Calculated properties

## the gas-phase abstraction Ga(C2H5)3 + CF3 → Ga(C2H4)(C2H5)2 + CHF3
transition-state theory with Eckart tunneling on ωB97M-V//ωB97X-D3(BJ) results
log10 of the fraction of collisions leading to reaction at 100 °C (high-pressure limit): -7.2
log10 of the fraction of collisions leading to reaction at 200 °C (high-pressure limit): -6.9
log10 of the fraction of collisions leading to reaction at 300 °C (high-pressure limit): -6.6
log10 of the fraction of collisions leading to reaction at 400 °C (high-pressure limit): -6.4

## gas-phase reaction WO(OH)3F + H2O → WO(OH)4 + HF
transition-state theory with Eckart tunneling on ωB97M-V//ωB97X-D3(BJ) results
remark: this method missed its lab check on rates
log10 of the fraction of collisions leading to reaction at 100 °C (high-pressure limit): -7.2
log10 of the fraction of collisions leading to reaction at 200 °C (high-pressure limit): -6.5
log10 of the fraction of collisions leading to reaction at 300 °C (high-pressure limit): -6.2
log10 of the fraction of collisions leading to reaction at 400 °C (high-pressure limit): -6.0

## the gas-phase ligand exchange Ru(CH3)Cp(CO)2 + Al(CH3)3 → Ru(CH3)2(CO)2 + Al(CH3)2Cp
transition-state theory with Eckart tunneling on ωB97M-V//ωB97X-D3(BJ) results
remark: not checked against measurements; in ωB97M-V at 300 °C it's limited by the products' separation, so only an upper bound
log10 of the fraction of collisions leading to reaction at 100 °C (high-pressure limit): -27.9
log10 of the fraction of collisions leading to reaction at 200 °C (high-pressure limit): -21.6
log10 of the fraction of collisions leading to reaction at 300 °C (high-pressure limit): -17.6
log10 of the fraction of collisions leading to reaction at 400 °C (high-pressure limit): -15.0

## gas-phase reaction WBr5 + PH3 → W(PH2)Br4 + HBr
transition-state theory with Eckart tunneling on ωB97M-V//ωB97X-D3(BJ) results
remark: this method missed its lab check on rates; strong spin-orbit coupling is left out
log10 of the fraction of collisions leading to reaction at 100 °C (high-pressure limit): -14.3
log10 of the fraction of collisions leading to reaction at 200 °C (high-pressure limit): -12.4
log10 of the fraction of collisions leading to reaction at 300 °C (high-pressure limit): -11.0
log10 of the fraction of collisions leading to reaction at 400 °C (high-pressure limit): -10.1

## gas-phase ligand exchange Ni(CH2CHCH2)Cp + Al(C2H5)3 → Ni(C2H5)Cp + Al(CH2CHCH2)(C2H5)2
transition-state theory with Eckart tunneling on ωB97M-V//ωB97X-D3(BJ) results
remark: not checked against measurements; spin-contaminated; another path may be far faster
log10 of the fraction of collisions leading to reaction at 100 °C (high-pressure limit): -17.5
log10 of the fraction of collisions leading to reaction at 200 °C (high-pressure limit): -15.2
log10 of the fraction of collisions leading to reaction at 300 °C (high-pressure limit): -13.6
log10 of the fraction of collisions leading to reaction at 400 °C (high-pressure limit): -12.5

## gas-phase silylation Cu(P(CH3)3)(acac) + Si2H6 → Cu(P(CH3)3)(SiH3) + SiH3OC(CH3)(CHC(CH3)(O)), acac: acetylacetonate
transition-state theory with Eckart tunneling on ωB97M-V//ωB97X-D3(BJ) results
remark: not checked against measurements
log10 of the fraction of collisions leading to reaction at 100 °C (high-pressure limit): -15.3
log10 of the fraction of collisions leading to reaction at 200 °C (high-pressure limit): -13.5
log10 of the fraction of collisions leading to reaction at 300 °C (high-pressure limit): -12.2
log10 of the fraction of collisions leading to reaction at 400 °C (high-pressure limit): -11.4

## gas-phase reaction WOF4 + CH3CH2OH → WO(CH3CH2O)F3 + HF
transition-state theory with Eckart tunneling on ωB97M-V//ωB97X-D3(BJ) results
remark: this method missed its lab check on rates; overstated, as the saddle lies below the reactants
log10 of the fraction of collisions leading to reaction at 100 °C (high-pressure limit): -4.7
log10 of the fraction of collisions leading to reaction at 200 °C (high-pressure limit): -4.8
log10 of the fraction of collisions leading to reaction at 300 °C (high-pressure limit): -4.9
log10 of the fraction of collisions leading to reaction at 400 °C (high-pressure limit): -4.9

## gas-phase protolysis Ir(EtCp)(CO)2 + HCOOH → Ir(HCOO)(CO)2 + EtCpH, EtCpH: 1-ethylcyclopentadiene
transition-state theory with Eckart tunneling on ωB97M-V//ωB97X-D3(BJ) results
remark: this method missed its lab check on rates; part of the path wasn't followed, so the barrier may be higher
log10 of the fraction of collisions leading to reaction at 100 °C (high-pressure limit): -19.5
log10 of the fraction of collisions leading to reaction at 200 °C (high-pressure limit): -16.7
log10 of the fraction of collisions leading to reaction at 300 °C (high-pressure limit): -14.9
log10 of the fraction of collisions leading to reaction at 400 °C (high-pressure limit): -13.5

## protolytic ligand substitution of Co(CH2CHCH2)(CO)3(g) with CH3CH(CH3)OH(g) that produces Co(CH3CH(CH3)O)(CO)3(g) and releases CH3CHCH2(g)
transition-state theory with Eckart tunneling on ωB97M-V//ωB97X-D3(BJ) results
remark: this method missed its lab check on rates; needs a change of spin, so may be far slower; another path, which needs no crossing of spins, may set the rate
common logarithm of the high-pressure-limit reaction probability per collision at 100 °C on the triplet potential energy surface: -17.6
common logarithm of the high-pressure-limit reaction probability per collision at 200 °C on the triplet potential energy surface: -14.9
common logarithm of the high-pressure-limit reaction probability per collision at 300 °C on the triplet potential energy surface: -13.1
common logarithm of the high-pressure-limit reaction probability per collision at 400 °C on the triplet potential energy surface: -11.8

## exchange reaction NbBr5(g) + SiCl4(g) → NbBr4Cl(g) + SiBrCl3(g)
transition-state theory with Eckart tunneling on ωB97M-V//ωB97X-D3(BJ) results
remark: not checked against measurements
log10 of the fraction of collisions leading to reaction at 100 °C (high-pressure limit): -19.2
log10 of the fraction of collisions leading to reaction at 200 °C (high-pressure limit): -16.4
log10 of the fraction of collisions leading to reaction at 300 °C (high-pressure limit): -14.5
log10 of the fraction of collisions leading to reaction at 400 °C (high-pressure limit): -13.2

## gas-phase abstraction Co(Me-amd)2 + OH → Co(CH3NC(CH2)NCH3)(Me-amd) + H2O, Me-amd: N,N'-dimethylacetamidinate
transition-state theory with Eckart tunneling on ωB97M-V//ωB97X-D3(BJ) results
remark: not checked against measurements; overstated, as the saddle lies below the reactants
log10 of the fraction of collisions leading to reaction at 100 °C (high-pressure limit): -0.1
log10 of the fraction of collisions leading to reaction at 200 °C (high-pressure limit): -0.5
log10 of the fraction of collisions leading to reaction at 300 °C (high-pressure limit): -1.0
log10 of the fraction of collisions leading to reaction at 400 °C (high-pressure limit): -1.4

## gas-phase reaction AlCl3 + PH3 → Al(PH2)Cl2 + HCl
transition-state theory with Eckart tunneling on ωB97M-V//ωB97X-D3(BJ) results
remark: this method missed its lab check on rates
log10 of the fraction of collisions leading to reaction at 100 °C (high-pressure limit): -17.5
log10 of the fraction of collisions leading to reaction at 200 °C (high-pressure limit): -14.6
log10 of the fraction of collisions leading to reaction at 300 °C (high-pressure limit): -12.7
log10 of the fraction of collisions leading to reaction at 400 °C (high-pressure limit): -11.3